With r2SCAN+D3(BJ), we obtain for a 2D slab of SnAs (No. 160) (thickness of 3 layers) a calculated direct gap Eg,dir of 0.677 eV.
With HISS, we obtain for the (101) surface of La2Zr2O5Te2 (I4/mmm) (4.1 Å film) a calculated direct gap Eg,dir of 1.629 eV.
With DFT-LDA, we obtain for Sc₂O₂ClBr (No. 25) a calculated direct gap Eg,dir of 3.252 eV.
With HISS, we obtain for the (110) surface of RbScO2 (I-42d) (6.3 Å film) a calculated direct gap Eg,dir of 4.460 eV.
Calculations on the (11-20) surface of KNaGe2As2 (P3m1) (7.6 Å film) with r2SCAN meta-GGA yield a calculated direct gap Eg,dir of 0.754 eV.
With r2SCAN+rVV10, we obtain for the (10-10) surface of ScGaAl2O6 (P-3m1) (10.9 Å film) a calculated direct gap Eg,dir of 2.988 eV.
Calculations on a (010)-oriented Hg₃STe₂ surface (No. 44) (6.7 Å thick layer) with r2SCAN meta-GGA yield a calculated direct gap Eg,dir of 1.050 eV.
With HISS, we obtain for a sheet of InSb3STe5 (Cm) (2 layers) a calculated direct gap Eg,dir of 0.920 eV.